Q: What does r²SCAN give for Gd4RuCd (F-43m)?
A: The occupation n_5d per Gd atom is 2.2, the barycentre of the filled part of the Gd 5d band referenced to the Fermi energy is -1.53 eV, the occupation n_4f per Gd atom is 7.0, the barycentre of the filled part of the Gd 4f band referenced to the Fermi energy is -5.35 eV, the occupation n_4d per Ru atom is 7.5 and the barycentre of the filled part of the Ru 4d band referenced to the Fermi energy is -2.07 eV.